Relaxed structures from a DFT study of Ga at the coincidence interface of Cu(111) with Ta-terminated trigonal Ta2N(0001)

They can include metastable forms and reference structures, such as a clean host or a free molecule. Learned potentials proposed many of the starting structures, and made any amorphous part.

A periodic cell (Cu90GaN18Ta36), relaxed in r2SCAN with the first 31 atoms held:
145
Lattice="8.849 2.1896 0 -6.3207 6.5687 0 0 0 24.4581" pbc="T T T"
N 0.414 4.614 19.546
N 3.371 5.349 19.546
N 1.256 7.543 19.546
N -0.437 1.718 19.59
N 2.528 2.434 19.555
N 5.494 3.158 19.59
N -2.545 3.871 19.59
N -4.647 6.081 19.555
N -1.689 6.802 19.555
Ta 1.271 1.219 20.847
Ta 4.208 1.929 20.847
Ta -2.966 5.6 20.847
Ta 7.206 2.64 20.903
Ta -0.844 3.46 20.903
Ta 2.095 4.14 20.853
Ta 4.999 4.837 20.903
Ta 0.005 6.324 20.853
Ta 2.941 7.042 20.853
Cu 0.53 4.938 23.033
Cu 3.032 5.288 23.033
Cu -3.376 7.295 23.031
Cu 1.479 7.28 23.033
Cu 0.284 0.52 23.115
Cu 1.645 2.766 23.072
Cu 4.096 3.133 23.115
Cu -1.868 5.094 23.115
Cu -4.493 5.151 23.072
Cu -0.961 7.4 23.072
Cu -0.794 2.678 23.284
Cu 6.504 2.988 23.284
Cu 5.651 5.271 23.284
Cu 2.956 2.178 0.717
Cu 1.734 4.36 0.679
Cu 0.376 6.524 0.679
Cu -4.642 6.578 0.718
Cu -2.125 6.556 0.717
Cu 2.928 6.618 0.68
Cu 0.462 2.135 0.807
Cu 5.407 2.17 0.807
Cu 7.937 2.173 0.758
Cu -0.807 4.325 0.757
Cu -3.358 4.439 0.807
Cu 4.229 4.434 0.758
Cu 6.736 4.374 0.881
Cu -0.839 1.442 2.845
Cu 1.695 1.449 2.825
Cu 4.196 1.438 2.825
Cu 0.429 3.646 2.811
Cu 2.944 3.639 2.793
Cu 5.456 3.633 2.845
Cu -2.114 3.657 2.845
Cu -3.385 5.847 2.826
Cu -0.852 5.828 2.793
Cu 1.678 5.829 2.765
Cu 4.193 5.841 2.811
Cu 0.411 8.001 2.811
Cu 2.941 8.022 2.793
Cu 0.41 0.709 4.875
Cu -0.854 2.91 4.878
Cu 1.67 2.913 4.874
Cu 4.199 2.909 4.878
Cu 6.736 2.9 4.877
Cu -4.65 5.085 4.872
Cu -2.112 5.099 4.876
Cu 0.415 5.103 4.876
Cu 2.932 5.093 4.877
Cu 5.465 5.091 4.877
Cu -3.381 7.286 4.882
Cu -0.844 7.285 4.875
Cu 1.681 7.276 4.876
Cu 0.392 2.173 6.922
Cu 2.943 2.192 6.91
Cu 5.476 2.183 6.928
Cu 7.973 2.165 6.948
Cu -3.379 4.341 6.92
Cu -0.844 4.343 6.947
Cu 6.729 4.356 6.937
Cu -4.666 6.542 6.904
Cu -2.107 6.536 6.911
Cu 1.677 4.364 6.969
Cu 4.211 4.38 6.953
Cu 0.41 6.547 6.971
Cu 2.937 6.55 6.975
Cu 4.234 1.414 8.902
Cu 1.675 1.469 8.889
Cu -3.423 5.787 8.893
Cu -0.873 1.46 9.014
Cu -2.149 3.595 9.008
Cu 5.493 3.623 9.019
Cu 3.033 3.655 9.015
Cu -0.883 5.728 9.007
Cu 2.862 8.069 9.014
Cu 0.455 3.579 9.051
Cu 1.68 5.825 9.058
Cu 4.205 5.871 9.077
Cu 0.354 7.992 9.073
Cu -3.391 7.257 10.765
Cu 0.5 1.092 11.088
Cu 4.479 2.628 11.1
Cu 2.071 2.948 11.123
Ga 0.485 4.948 11.132
Cu -2.514 4.974 11.105
Cu -4.916 5.38 11.12
Cu -0.995 6.928 11.129
Cu 6.88 2.91 11.173
Cu -0.95 3.023 11.156
Cu 5.379 4.947 11.167
Cu 3.017 5.229 11.198
Cu 1.517 7.302 11.191
Ta 2.936 0.741 13.256
Ta 3.751 3.679 13.348
Ta 2.508 8.728 13.347
Ta 5.911 1.487 13.366
Ta -2.118 2.2 13.391
Ta 0.8 2.941 13.354
Ta -1.24 5.127 13.351
Ta 1.674 5.849 13.41
Ta 4.627 6.54 13.354
N 2.512 2.426 14.632
N -4.631 6.094 14.628
N -1.71 6.829 14.634
N -0.427 1.697 14.652
N 5.45 3.174 14.65
N -2.528 3.912 14.655
N 0.41 4.626 14.696
N 3.361 5.36 14.684
N 1.25 7.551 14.686
Ta 1.255 1.223 15.916
Ta 4.199 1.953 15.919
Ta 7.152 2.687 15.939
Ta -0.857 3.412 15.946
Ta 2.1 4.136 15.946
Ta 5.048 4.873 15.938
Ta -2.959 5.609 15.916
Ta -0.016 6.337 15.946
Ta 2.945 7.069 15.94
Ta 5.891 1.461 18.288
Ta 8.844 2.192 18.29
Ta 0.834 2.91 18.288
Ta 3.791 3.642 18.291
Ta 6.736 4.374 18.312
Ta -1.276 5.101 18.291
Ta 1.678 5.835 18.283
Ta 4.634 6.564 18.287
Ta -3.377 7.293 18.279

A periodic cell (Cu90GaN18Ta36), relaxed in r2SCAN with the first 31 atoms held:
145
Lattice="8.849 2.1896 0 -6.3207 6.5687 0 0 0 24.4581" pbc="T T T"
N 0.414 4.614 19.546
N 3.371 5.349 19.546
N 1.256 7.543 19.546
N -0.437 1.718 19.59
N 2.528 2.434 19.555
N 5.494 3.158 19.59
N -2.545 3.871 19.59
N -4.647 6.081 19.555
N -1.689 6.802 19.555
Ta 1.271 1.219 20.847
Ta 4.208 1.929 20.847
Ta -2.966 5.6 20.847
Ta 7.206 2.64 20.903
Ta -0.844 3.46 20.903
Ta 2.095 4.14 20.853
Ta 4.999 4.837 20.903
Ta 0.005 6.324 20.853
Ta 2.941 7.042 20.853
Cu 0.53 4.938 23.033
Cu 3.032 5.288 23.033
Cu -3.376 7.295 23.031
Cu 1.479 7.28 23.033
Cu 0.284 0.52 23.115
Cu 1.645 2.766 23.072
Cu 4.096 3.133 23.115
Cu -1.868 5.094 23.115
Cu -4.493 5.151 23.072
Cu -0.961 7.4 23.072
Cu -0.794 2.678 23.284
Cu 6.504 2.988 23.284
Cu 5.651 5.271 23.284
Cu 2.959 2.178 0.717
Cu 1.737 4.361 0.68
Cu 0.379 6.523 0.679
Cu -4.639 6.578 0.719
Cu -2.122 6.556 0.718
Cu 2.93 6.618 0.68
Cu 0.465 2.135 0.806
Cu 5.409 2.17 0.806
Cu 7.94 2.174 0.757
Cu -0.805 4.325 0.757
Cu -3.356 4.439 0.808
Cu 4.231 4.435 0.757
Cu 6.739 4.375 0.88
Cu -0.833 1.442 2.842
Cu 1.7 1.449 2.826
Cu 4.2 1.437 2.825
Cu 0.434 3.647 2.811
Cu 2.949 3.64 2.793
Cu 5.461 3.634 2.841
Cu -2.11 3.656 2.845
Cu -3.379 5.846 2.829
Cu -0.847 5.826 2.796
Cu 1.682 5.829 2.767
Cu 4.196 5.842 2.812
Cu 0.415 8 2.808
Cu 2.945 8.022 2.793
Cu 0.418 0.71 4.873
Cu -0.845 2.91 4.875
Cu 1.679 2.916 4.874
Cu 4.207 2.911 4.873
Cu 6.743 2.902 4.869
Cu -4.646 5.088 4.875
Cu -2.105 5.095 4.879
Cu 0.422 5.101 4.885
Cu 2.935 5.094 4.88
Cu 5.469 5.093 4.874
Cu -3.373 7.285 4.883
Cu -0.837 7.282 4.873
Cu 1.685 7.275 4.876
Cu 0.406 2.178 6.919
Cu 2.955 2.195 6.906
Cu 5.488 2.181 6.914
Cu 7.984 2.167 6.938
Cu -3.375 4.342 6.922
Cu 4.214 4.383 6.948
Cu 6.737 4.361 6.926
Cu -4.657 6.549 6.91
Cu -2.096 6.531 6.911
Cu -0.833 4.34 6.954
Cu 1.684 4.363 6.988
Cu 0.417 6.544 6.98
Cu 2.94 6.549 6.978
Cu 4.244 1.415 8.886
Cu 1.692 1.486 8.893
Cu -3.416 5.793 8.894
Cu -0.848 1.468 8.986
Cu -2.128 3.607 9.007
Cu 5.496 3.629 8.993
Cu 3.041 3.662 9.025
Cu -0.864 5.72 9.025
Cu 2.877 8.066 9.007
Cu 0.463 3.591 9.087
Cu 1.679 5.816 9.086
Cu 4.216 5.872 9.08
Cu 0.365 7.983 9.057
Cu -3.358 7.268 10.762
Cu 0.555 1.116 11.092
Cu 4.486 2.614 11.101
Ga 6.927 2.905 11.14
Cu 2.076 2.985 11.134
Cu -2.502 4.973 11.092
Cu -4.902 5.387 11.119
Cu -0.968 6.894 11.136
Cu -0.933 3.048 11.176
Cu 0.501 4.947 11.2
Cu 5.383 4.949 11.168
Cu 3.025 5.233 11.198
Cu 1.526 7.268 11.186
Ta 2.932 0.737 13.252
Ta -1.244 5.123 13.342
Ta 2.51 8.726 13.348
Ta 5.906 1.481 13.362
Ta 0.802 2.942 13.36
Ta 3.74 3.678 13.355
Ta 6.72 4.395 13.415
Ta 1.673 5.838 13.397
Ta 4.625 6.538 13.352
N 2.514 2.416 14.635
N -4.634 6.094 14.63
N -1.714 6.827 14.631
N -0.427 1.687 14.654
N 5.449 3.166 14.659
N -2.535 3.924 14.658
N 0.406 4.628 14.683
N 3.36 5.365 14.684
N 1.25 7.548 14.682
Ta 1.254 1.221 15.922
Ta 4.197 1.952 15.924
Ta 7.15 2.684 15.946
Ta -0.857 3.41 15.938
Ta 2.096 4.137 15.937
Ta 5.046 4.873 15.94
Ta -2.96 5.608 15.919
Ta -0.017 6.335 15.94
Ta 2.942 7.067 15.942
Ta 5.891 1.46 18.29
Ta 8.843 2.191 18.291
Ta 0.833 2.911 18.287
Ta 3.791 3.641 18.29
Ta 6.736 4.374 18.312
Ta -1.277 5.1 18.289
Ta 1.678 5.834 18.281
Ta 4.633 6.563 18.288
Ta -3.377 7.294 18.282

A periodic cell (Cu90GaN18Ta36), relaxed in r2SCAN with the first 31 atoms held:
145
Lattice="8.849 2.1896 0 -6.3207 6.5687 0 0 0 24.4581" pbc="T T T"
N 0.414 4.614 19.546
N 3.371 5.349 19.546
N 1.256 7.543 19.546
N -0.437 1.718 19.59
N 2.528 2.434 19.555
N 5.494 3.158 19.59
N -2.545 3.871 19.59
N -4.647 6.081 19.555
N -1.689 6.802 19.555
Ta 1.271 1.219 20.847
Ta 4.208 1.929 20.847
Ta -2.966 5.6 20.847
Ta 7.206 2.64 20.903
Ta -0.844 3.46 20.903
Ta 2.095 4.14 20.853
Ta 4.999 4.837 20.903
Ta 0.005 6.324 20.853
Ta 2.941 7.042 20.853
Cu 0.53 4.938 23.033
Cu 3.032 5.288 23.033
Cu -3.376 7.295 23.031
Cu 1.479 7.28 23.033
Cu 0.284 0.52 23.115
Cu 1.645 2.766 23.072
Cu 4.096 3.133 23.115
Cu -1.868 5.094 23.115
Cu -4.493 5.151 23.072
Cu -0.961 7.4 23.072
Cu -0.794 2.678 23.284
Cu 6.504 2.988 23.284
Cu 5.651 5.271 23.284
Cu 2.956 2.183 0.718
Cu 1.733 4.364 0.68
Cu 0.375 6.528 0.68
Cu -4.642 6.582 0.719
Cu -2.125 6.56 0.718
Cu 2.928 6.622 0.68
Cu 0.461 2.14 0.809
Cu 5.406 2.174 0.808
Cu 7.938 2.178 0.759
Cu -0.808 4.33 0.759
Cu -3.358 4.442 0.808
Cu 4.228 4.438 0.759
Cu 6.736 4.378 0.882
Cu -0.838 1.449 2.848
Cu 4.196 1.444 2.826
Cu 1.695 1.456 2.827
Cu 2.943 3.646 2.795
Cu 5.456 3.64 2.847
Cu -2.114 3.663 2.848
Cu 0.429 3.654 2.814
Cu -0.851 5.836 2.796
Cu 1.678 5.837 2.765
Cu 4.193 5.847 2.813
Cu -3.384 5.853 2.827
Cu 0.412 8.01 2.812
Cu 2.943 8.028 2.796
Cu 0.413 0.717 4.878
Cu -0.852 2.918 4.882
Cu 1.669 2.922 4.878
Cu 4.198 2.918 4.878
Cu 6.736 2.912 4.881
Cu -4.647 5.095 4.876
Cu -2.11 5.108 4.879
Cu 0.416 5.112 4.882
Cu 2.931 5.103 4.879
Cu 5.466 5.102 4.881
Cu -3.38 7.294 4.882
Cu -0.842 7.296 4.877
Cu 1.682 7.286 4.878
Cu 0.393 2.187 6.929
Cu 2.944 2.202 6.912
Cu 5.479 2.197 6.929
Cu -3.376 4.356 6.929
Cu 6.731 4.373 6.945
Cu -2.103 6.549 6.912
Cu -4.662 6.558 6.911
Cu 7.975 2.188 6.951
Cu -0.847 4.352 6.953
Cu 1.677 4.369 6.973
Cu 4.217 4.39 6.951
Cu 0.406 6.563 6.974
Cu 2.942 6.567 6.972
Cu 4.241 1.43 8.898
Cu 1.676 1.497 8.899
Cu -3.422 5.813 8.9
Cu -0.868 1.487 9.025
Cu -2.14 3.615 9.026
Cu 5.503 3.639 9.025
Cu 3.046 3.661 9.026
Cu -0.892 5.731 9.028
Cu 2.868 8.106 9.026
Cu 0.449 3.596 9.091
Ga 1.674 5.833 9.115
Cu 4.225 5.89 9.088
Cu 0.35 8.014 9.089
Cu 2.942 0.729 10.768
Cu 0.513 1.142 11.103
Cu 4.508 2.627 11.101
Cu 2.085 2.997 11.143
Cu -2.524 4.989 11.103
Cu -4.917 5.427 11.141
Cu -0.989 6.906 11.143
Cu 6.908 2.932 11.174
Cu -0.952 3.066 11.175
Cu 5.387 4.95 11.173
Cu 0.492 4.956 11.224
Cu 3.029 5.259 11.222
Cu 1.503 7.306 11.222
Ta 2.935 0.734 13.259
Ta 3.752 3.674 13.347
Ta -1.244 5.125 13.348
Ta 2.511 8.726 13.349
Ta 5.917 1.482 13.354
Ta 0.799 2.939 13.354
Ta 6.729 4.382 13.392
Ta 1.674 5.84 13.414
Ta 4.625 6.535 13.352
N 2.515 2.419 14.633
N -4.63 6.09 14.632
N -1.71 6.827 14.632
N -0.426 1.692 14.652
N 5.451 3.168 14.652
N -2.53 3.91 14.652
N 0.408 4.622 14.685
N 3.365 5.356 14.684
N 1.251 7.549 14.684
Ta 1.256 1.219 15.919
Ta 4.201 1.95 15.918
Ta 7.152 2.683 15.939
Ta -0.854 3.41 15.938
Ta 2.099 4.133 15.94
Ta 5.049 4.871 15.938
Ta -2.959 5.605 15.918
Ta -0.016 6.333 15.94
Ta 2.945 7.065 15.941
Ta 5.891 1.46 18.289
Ta 8.844 2.191 18.29
Ta 0.834 2.91 18.288
Ta 3.791 3.64 18.29
Ta 6.736 4.374 18.311
Ta -1.276 5.101 18.29
Ta 1.679 5.834 18.281
Ta 4.634 6.563 18.289
Ta -3.377 7.293 18.279

A periodic cell (Cu90GaN18Ta36), relaxed in r2SCAN with the first 31 atoms held:
145
Lattice="8.849 2.1896 0 -6.3207 6.5687 0 0 0 24.4581" pbc="T T T"
N 0.414 4.614 19.546
N 3.371 5.349 19.546
N 1.256 7.543 19.546
N -0.437 1.718 19.59
N 2.528 2.434 19.555
N 5.494 3.158 19.59
N -2.545 3.871 19.59
N -4.647 6.081 19.555
N -1.689 6.802 19.555
Ta 1.271 1.219 20.847
Ta 4.208 1.929 20.847
Ta -2.966 5.6 20.847
Ta 7.206 2.64 20.903
Ta -0.844 3.46 20.903
Ta 2.095 4.14 20.853
Ta 4.999 4.837 20.903
Ta 0.005 6.324 20.853
Ta 2.941 7.042 20.853
Cu 0.53 4.938 23.033
Cu 3.032 5.288 23.033
Cu -3.376 7.295 23.031
Cu 1.479 7.28 23.033
Cu 0.284 0.52 23.115
Cu 1.645 2.766 23.072
Cu 4.096 3.133 23.115
Cu -1.868 5.094 23.115
Cu -4.493 5.151 23.072
Cu -0.961 7.4 23.072
Cu -0.794 2.678 23.284
Cu 6.504 2.988 23.284
Cu 5.651 5.271 23.284
Cu 2.954 2.173 0.716
Cu 1.732 4.356 0.68
Cu 0.374 6.518 0.679
Cu -4.644 6.572 0.72
Cu -2.127 6.55 0.716
Cu 2.925 6.612 0.682
Cu 0.46 2.131 0.807
Cu 5.404 2.164 0.803
Cu 7.936 2.168 0.757
Cu -0.81 4.32 0.758
Cu -3.361 4.433 0.807
Cu 4.227 4.43 0.757
Cu 6.735 4.369 0.881
Cu -0.841 1.433 2.845
Cu 1.69 1.44 2.827
Cu 4.192 1.426 2.822
Cu -2.119 3.646 2.845
Cu 0.426 3.639 2.813
Cu 2.941 3.63 2.791
Cu 5.453 3.622 2.84
Cu -3.388 5.836 2.827
Cu -0.855 5.817 2.794
Cu 1.673 5.82 2.771
Cu 4.188 5.832 2.812
Cu 0.406 7.991 2.809
Cu 2.936 8.012 2.797
Cu 0.406 0.697 4.879
Cu -0.857 2.898 4.876
Cu 1.666 2.904 4.876
Cu 4.194 2.894 4.871
Cu 6.732 2.887 4.873
Cu -4.656 5.073 4.876
Cu -2.116 5.082 4.877
Cu 0.408 5.09 4.887
Cu 2.925 5.081 4.878
Cu 5.458 5.074 4.872
Cu -3.387 7.271 4.879
Cu -0.849 7.268 4.872
Cu 1.672 7.264 4.882
Cu 0.389 2.163 6.923
Cu 2.938 2.174 6.902
Cu 5.473 2.162 6.916
Cu -3.385 4.316 6.913
Cu 6.727 4.34 6.931
Cu 4.204 4.361 6.944
Cu -4.671 6.529 6.91
Cu -2.111 6.514 6.907
Cu 7.967 2.154 6.952
Cu -0.85 4.324 6.96
Cu 1.667 4.353 6.979
Cu 0.401 6.53 6.987
Cu 2.926 6.535 6.978
Cu 4.223 1.389 8.886
Cu 1.669 1.462 8.892
Cu -3.427 5.755 8.877
Cu -0.868 1.452 9.013
Cu -2.147 3.574 9.019
Cu 3.011 3.649 8.999
Cu 5.493 3.608 8.997
Cu -0.882 5.695 9.029
Cu 2.853 8.058 9.017
Cu 0.454 3.575 9.083
Cu 1.663 5.804 9.094
Cu 4.196 5.856 9.067
Cu 0.353 7.965 9.072
Cu -3.407 7.194 10.75
Cu 0.521 1.094 11.095
Ga 4.502 2.562 11.085
Cu 2.081 2.95 11.132
Cu -2.518 4.936 11.102
Cu -4.938 5.347 11.118
Cu 6.924 2.908 11.169
Cu -0.946 3.021 11.166
Cu 0.501 4.914 11.204
Cu 5.367 4.924 11.168
Cu 2.997 5.225 11.198
Cu -0.974 6.85 11.151
Cu 1.496 7.272 11.197
Ta 2.935 0.746 13.249
Ta -1.242 5.122 13.348
Ta 2.503 8.722 13.343
Ta 5.917 1.486 13.37
Ta -2.114 2.201 13.399
Ta 0.798 2.938 13.355
Ta 3.747 3.685 13.373
Ta 1.671 5.841 13.396
Ta 4.629 6.534 13.351
N 2.513 2.415 14.639
N -4.627 6.095 14.622
N -1.714 6.826 14.631
N -0.422 1.687 14.651
N 5.451 3.17 14.661
N -2.532 3.915 14.656
N 0.41 4.625 14.682
N 3.36 5.374 14.687
N 1.258 7.547 14.685
Ta 1.255 1.219 15.919
Ta 4.201 1.949 15.925
Ta 7.153 2.685 15.943
Ta -0.855 3.41 15.935
Ta 2.099 4.135 15.937
Ta 5.05 4.873 15.942
Ta -2.958 5.607 15.919
Ta -0.014 6.334 15.938
Ta 2.946 7.066 15.943
Ta 5.891 1.46 18.289
Ta 8.844 2.193 18.292
Ta 0.835 2.912 18.286
Ta 3.791 3.641 18.29
Ta 6.736 4.374 18.311
Ta -1.276 5.1 18.289
Ta 1.679 5.835 18.279
Ta 4.635 6.563 18.29
Ta -3.376 7.293 18.282

A periodic cell (Cu90GaN18Ta36), relaxed in r2SCAN with the first 31 atoms held:
145
Lattice="8.849 2.1896 0 -6.3207 6.5687 0 0 0 24.4581" pbc="T T T"
N 0.414 4.614 19.546
N 3.371 5.349 19.546
N 1.256 7.543 19.546
N -0.437 1.718 19.59
N 2.528 2.434 19.555
N 5.494 3.158 19.59
N -2.545 3.871 19.59
N -4.647 6.081 19.555
N -1.689 6.802 19.555
Ta 1.271 1.219 20.847
Ta 4.208 1.929 20.847
Ta -2.966 5.6 20.847
Ta 7.206 2.64 20.903
Ta -0.844 3.46 20.903
Ta 2.095 4.14 20.853
Ta 4.999 4.837 20.903
Ta 0.005 6.324 20.853
Ta 2.941 7.042 20.853
Cu 0.53 4.938 23.033
Cu 3.032 5.288 23.033
Cu -3.376 7.295 23.031
Cu 1.479 7.28 23.033
Cu 0.284 0.52 23.115
Cu 1.645 2.766 23.072
Cu 4.096 3.133 23.115
Cu -1.868 5.094 23.115
Cu -4.493 5.151 23.072
Cu -0.961 7.4 23.072
Cu -0.794 2.678 23.284
Cu 6.504 2.988 23.284
Cu 5.651 5.271 23.284
Cu 2.96 2.178 0.717
Cu 1.738 4.361 0.68
Cu 0.38 6.524 0.681
Cu -4.638 6.578 0.718
Cu -2.121 6.556 0.719
Cu 2.931 6.618 0.681
Cu 0.465 2.135 0.807
Cu 5.411 2.17 0.809
Cu 7.941 2.174 0.759
Cu -0.804 4.327 0.757
Cu -3.355 4.439 0.807
Cu 4.233 4.434 0.76
Cu 6.739 4.375 0.881
Cu -0.833 1.443 2.846
Cu 1.7 1.448 2.826
Cu 4.202 1.438 2.827
Cu 0.436 3.647 2.81
Cu 2.951 3.639 2.795
Cu 5.464 3.633 2.848
Cu -2.108 3.658 2.846
Cu -3.379 5.847 2.827
Cu -0.845 5.829 2.796
Cu 1.685 5.828 2.769
Cu 4.199 5.841 2.812
Cu 0.418 8.001 2.814
Cu 2.948 8.021 2.795
Cu 0.418 0.707 4.875
Cu -0.844 2.911 4.877
Cu 1.681 2.913 4.875
Cu 4.211 2.91 4.881
Cu 6.747 2.9 4.88
Cu -4.641 5.085 4.876
Cu -2.104 5.101 4.877
Cu 0.426 5.102 4.88
Cu 2.944 5.093 4.881
Cu 5.474 5.093 4.879
Cu -3.374 7.285 4.883
Cu -0.835 7.285 4.881
Cu 1.69 7.274 4.881
Cu 0.405 2.169 6.915
Cu 2.964 2.189 6.91
Cu 5.493 2.184 6.932
Cu -3.367 4.344 6.926
Cu -0.84 4.35 6.941
Cu 6.736 4.358 6.937
Cu -4.656 6.541 6.906
Cu -2.097 6.537 6.917
Cu 7.985 2.166 6.954
Cu 1.697 4.368 6.97
Cu 4.225 4.382 6.96
Cu 2.947 6.549 6.982
Cu 0.421 6.552 6.982
Cu 4.26 1.415 8.905
Cu 1.696 1.465 8.892
Cu -3.412 5.795 8.901
Cu -0.86 1.457 9.023
Cu -2.146 3.599 9.026
Cu 5.512 3.623 9.027
Cu 3.062 3.659 9.036
Cu -0.873 5.728 9.03
Cu 2.873 8.07 9.019
Ga 0.48 3.595 9.1
Cu 1.691 5.836 9.098
Cu 4.216 5.877 9.082
Cu 0.37 7.989 9.089
Cu -3.362 7.283 10.769
Cu 0.529 1.132 11.115
Cu 4.518 2.617 11.11
Cu -2.523 4.986 11.112
Cu -4.915 5.414 11.13
Cu -0.967 6.902 11.141
Cu 6.916 2.926 11.177
Cu 2.106 2.992 11.169
Cu -0.951 3.062 11.191
Cu 5.387 4.946 11.169
Cu 0.505 4.959 11.217
Cu 3.029 5.259 11.209
Cu 1.515 7.297 11.203
Ta 2.932 0.739 13.257
Ta 3.755 3.679 13.348
Ta -1.242 5.125 13.35
Ta 2.507 8.726 13.349
Ta 5.913 1.485 13.359
Ta 0.796 2.942 13.368
Ta 6.726 4.384 13.393
Ta 1.675 5.845 13.4
Ta 4.625 6.539 13.353
N 2.516 2.422 14.632
N -4.632 6.092 14.631
N -1.712 6.829 14.63
N -0.43 1.691 14.654
N 5.449 3.17 14.655
N -2.531 3.911 14.654
N 0.409 4.629 14.685
N 3.363 5.36 14.684
N 1.251 7.548 14.683
Ta 1.255 1.22 15.919
Ta 4.199 1.952 15.918
Ta 7.151 2.685 15.939
Ta -0.856 3.411 15.94
Ta 2.098 4.136 15.939
Ta 5.048 4.873 15.94
Ta -2.959 5.608 15.917
Ta -0.016 6.334 15.939
Ta 2.944 7.067 15.94
Ta 5.891 1.46 18.288
Ta 8.844 2.191 18.29
Ta 0.834 2.91 18.287
Ta 3.791 3.641 18.29
Ta 6.736 4.374 18.312
Ta -1.276 5.101 18.289
Ta 1.678 5.835 18.281
Ta 4.634 6.563 18.288
Ta -3.377 7.293 18.28

A periodic cell (Cu90GaN18Ta36), relaxed in r2SCAN with the first 31 atoms held:
145
Lattice="8.849 2.1896 0 -6.3207 6.5687 0 0 0 24.4581" pbc="T T T"
N 0.414 4.614 19.546
N 3.371 5.349 19.546
N 1.256 7.543 19.546
N -0.437 1.718 19.59
N 2.528 2.434 19.555
N 5.494 3.158 19.59
N -2.545 3.871 19.59
N -4.647 6.081 19.555
N -1.689 6.802 19.555
Ta 1.271 1.219 20.847
Ta 4.208 1.929 20.847
Ta -2.966 5.6 20.847
Ta 7.206 2.64 20.903
Ta -0.844 3.46 20.903
Ta 2.095 4.14 20.853
Ta 4.999 4.837 20.903
Ta 0.005 6.324 20.853
Ta 2.941 7.042 20.853
Cu 0.53 4.938 23.033
Cu 3.032 5.288 23.033
Cu -3.376 7.295 23.031
Cu 1.479 7.28 23.033
Cu 0.284 0.52 23.115
Cu 1.645 2.766 23.072
Cu 4.096 3.133 23.115
Cu -1.868 5.094 23.115
Cu -4.493 5.151 23.072
Cu -0.961 7.4 23.072
Cu -0.794 2.678 23.284
Cu 6.504 2.988 23.284
Cu 5.651 5.271 23.284
Cu 2.967 2.173 0.715
Cu 1.745 4.355 0.678
Cu 0.387 6.519 0.68
Cu -4.631 6.573 0.717
Cu -2.114 6.551 0.718
Cu 2.938 6.612 0.681
Cu 0.472 2.13 0.804
Cu 5.418 2.163 0.806
Cu 7.947 2.168 0.758
Cu -0.797 4.321 0.757
Cu -3.347 4.434 0.807
Cu 4.24 4.429 0.758
Cu 6.747 4.37 0.88
Cu -0.819 1.434 2.844
Cu 1.712 1.44 2.823
Cu 4.214 1.427 2.823
Cu -2.096 3.648 2.846
Cu 0.449 3.639 2.81
Cu 2.964 3.63 2.793
Cu 5.476 3.622 2.842
Cu -3.366 5.838 2.826
Cu -0.832 5.819 2.795
Cu 1.697 5.82 2.768
Cu 4.212 5.832 2.811
Cu 0.43 7.992 2.812
Cu 2.961 8.013 2.795
Cu 0.437 0.699 4.875
Cu -0.824 2.9 4.876
Cu 1.698 2.903 4.873
Cu 4.227 2.896 4.874
Cu 6.766 2.89 4.876
Cu -4.624 5.072 4.874
Cu -2.084 5.086 4.875
Cu 0.442 5.091 4.882
Cu 2.959 5.081 4.878
Cu 5.491 5.075 4.874
Cu -3.356 7.273 4.878
Cu -0.817 7.272 4.875
Cu 1.707 7.263 4.878
Cu 0.432 2.16 6.925
Cu 2.981 2.175 6.905
Cu 5.517 2.171 6.921
Cu -3.343 4.319 6.911
Cu 6.77 4.343 6.934
Cu -4.633 6.527 6.903
Cu -2.074 6.521 6.906
Cu 8.008 2.151 6.95
Cu -0.81 4.33 6.951
Cu 1.711 4.352 6.972
Cu 4.246 4.361 6.952
Cu 0.441 6.533 6.984
Cu 2.966 6.532 6.978
Cu 1.727 1.445 8.892
Cu 4.294 1.399 8.887
Cu -3.381 5.761 8.875
Cu -0.827 1.441 9.014
Cu -2.096 3.574 9.015
Cu 3.068 3.647 9.007
Cu 5.542 3.608 9.014
Cu -0.843 5.703 9.023
Cu 2.901 8.051 9.013
Cu 0.484 3.578 9.055
Cu 1.703 5.809 9.089
Cu 4.247 5.856 9.064
Cu 0.4 7.973 9.08
Cu -3.288 7.209 10.752
Cu 0.561 1.065 11.093
Cu 4.538 2.607 11.112
Ga 2.099 2.955 11.099
Cu -2.449 4.938 11.085
Cu -4.857 5.373 11.107
Cu -0.906 6.895 11.13
Cu 6.937 2.899 11.173
Cu -0.911 3.004 11.17
Cu 0.505 4.934 11.199
Cu 5.409 4.932 11.16
Cu 3.048 5.245 11.195
Cu 1.568 7.283 11.197
Ta 2.924 0.745 13.25
Ta -1.243 5.124 13.346
Ta 4.627 6.535 13.35
Ta 5.907 1.487 13.36
Ta 0.79 2.943 13.38
Ta 3.746 3.679 13.359
Ta 6.724 4.384 13.389
Ta 1.669 5.844 13.402
Ta 2.506 8.729 13.355
N 2.513 2.42 14.649
N -4.634 6.091 14.628
N -1.716 6.829 14.627
N -0.433 1.687 14.658
N 5.446 3.169 14.655
N -2.532 3.912 14.651
N 0.405 4.634 14.691
N 3.357 5.364 14.684
N 1.247 7.545 14.68
Ta 1.251 1.218 15.925
Ta 4.198 1.949 15.927
Ta 7.147 2.682 15.939
Ta -0.86 3.411 15.939
Ta 2.095 4.138 15.944
Ta 5.046 4.873 15.936
Ta -2.962 5.609 15.913
Ta -0.019 6.335 15.943
Ta 2.942 7.065 15.94
Ta 5.89 1.461 18.291
Ta 8.843 2.192 18.29
Ta 0.834 2.91 18.287
Ta 3.791 3.641 18.29
Ta 6.735 4.374 18.311
Ta -1.276 5.1 18.289
Ta 1.678 5.835 18.282
Ta 4.634 6.563 18.287
Ta -3.377 7.292 18.281
